[DFT (r2SCAN)] beta-trisilicon tetranitride, V_N–O_N, N sites with 3 Si ligands, mean bond length 1.73 Å, and 3 Si ligands, mean bond length 1.74 Å, net spin moment 1 μB when the charge is -1 and 0 μB when it is -2 (remark: such values missed their lab check): relaxation energy (charge -1, from the geometry of charge -2) = 0.98 eV, Huang Rhys factor (charge -1, from the geometry of charge -2) = 27, effective phonon energy (charge -1, along the -1/-2 configuration coordinate) = 30 meV, relaxation energy (charge -2, from the geometry of charge -1) = 0.84 eV, Huang Rhys factor (charge -2, from the geometry of charge -1) = 20, effective phonon energy (charge -2, along the -1/-2 configuration coordinate) = 34 meV
[DD-r2SCAN] m-hafnium(IV) oxide, V_O–Ba_Hf, O site with 3 Hf ligands, mean bond length 2.08 Å, net spin moment 1 μB when the charge is +1 and 0 μB when it is 0 (remark: one charge is never the lowest (negative U); from an extrapolated curve; such values missed their lab check): relaxation energy (charge +1, from the geometry of charge 0) = 1.21 eV, Huang Rhys factor (charge +1, from the geometry of charge 0) = 34
[hybrid DFT (HSE06)] wurtzite gallium mononitride (#186), Mg_Ga–Be_Ga, overall spin moment 1 μB when the defect charge is -1, 0 μB when it is -2 (remark: the pair isn't bound at some charges; from an extrapolated curve; such values missed their lab check): relaxation energy (charge -1, from the geometry of charge -2) = 0.49 eV, Huang Rhys factor (charge -1, from the geometry of charge -2) = 10
[DFT (r2SCAN)] α-quartz silicon(IV) oxide, P_Si–C_O, spin magnetic moments of 1 and 2 μB in charge states +2 and +1, respectively, metastable in charge state +1 (remark: one charge is never the lowest (negative U); it has rearranged away from the named sites; a lower electronic state was found; the pair isn't bound at some charges; such values missed their lab check): relaxation energy (charge +2, from the geometry of charge +1) = 1.87 eV, relaxation energy (charge +1, from the geometry of charge +2) = 2.82 eV
[hybrid DFT (HSE06)] 4H-carborundum (#186), complex formed by a silicon vacancy and vanadium at the silicon position, on a hexagonal Si lattice site and a quasi-cubic Si lattice site, respectively, total spin moment 1 μB in the 0 charge state and 2 μB in the -1 charge state (remark: the same atoms are lower as another defect; the spin is unsure; may be a broken-symmetry spin state; such values missed their lab check): relaxation energy (charge 0, from the geometry of charge -1) = 0.27 eV, Huang Rhys factor (charge 0, from the geometry of charge -1) = 4.0, effective phonon energy (charge 0, along the 0/-1 configuration coordinate) = 54 meV, relaxation energy (charge -1, from the geometry of charge 0) = 0.26 eV, Huang Rhys factor (charge -1, from the geometry of charge 0) = 4.0, effective phonon energy (charge -1, along the 0/-1 configuration coordinate) = 53 meV
[hybrid DFT (HSE06)] HfZrO₄ (hafnium zirconate) (#7), V_O–Sc_Hf, O site, CN = 2 Hf + 2 Zr, ⟨d⟩ = 2.19 Å, M = 0 μB (q = -1) and 1 μB (q = -2) (remark: the pair isn't bound at some charges; from an extrapolated curve; such values missed their lab check): relaxation energy (charge -2, from the geometry of charge -1) = 0.69 eV, Huang Rhys factor (charge -2, from the geometry of charge -1) = 16
[DFT (r2SCAN)] alpha-aluminum(III) oxide, Pb_Al, overall spin moment 0 μB when the defect charge is +1, 1 μB when it is 0 (remark: such values missed their lab check): relaxation energy (charge +1, from the geometry of charge 0) = 1.36 eV, Huang Rhys factor (charge +1, from the geometry of charge 0) = 33, effective phonon energy (charge +1, along the +1/0 configuration coordinate) = 33 meV, relaxation energy (charge 0, from the geometry of charge +1) = 1.50 eV, Huang Rhys factor (charge 0, from the geometry of charge +1) = 37, effective phonon energy (charge 0, along the +1/0 configuration coordinate) = 33 meV
[hybrid DFT (HSE06)] diamond cubic Si (Fd-3m), Au on Si's site next to B on Si's site, net spin 1 μB at charge +1 and 2 μB at charge 0 (remark: the spin is unsure; such values missed their lab check): relaxation energy (charge +1, from the geometry of charge 0) = 0.09 eV, Huang Rhys factor (charge +1, from the geometry of charge 0) = 4.4, effective phonon energy (charge +1, along the +1/0 configuration coordinate) = 20 meV, relaxation energy (charge 0, from the geometry of charge +1) = 0.09 eV, Huang Rhys factor (charge 0, from the geometry of charge +1) = 4.4, effective phonon energy (charge 0, along the +1/0 configuration coordinate) = 20 meV
[HISS] w-aluminium nitride, Re_Al, spin magnetic moments of 5 and 4 μB in charge states -1 and -2, respectively, metastable in charge state -2 (remark: such values missed their lab check): relaxation energy (charge -1, from the geometry of charge -2) = 0.87 eV, Huang Rhys factor (charge -1, from the geometry of charge -2) = 39, effective phonon energy (charge -1, along the -1/-2 configuration coordinate) = 18 meV, relaxation energy (charge -2, from the geometry of charge -1) = 0.78 eV, Huang Rhys factor (charge -2, from the geometry of charge -1) = 28, effective phonon energy (charge -2, along the -1/-2 configuration coordinate) = 22 meV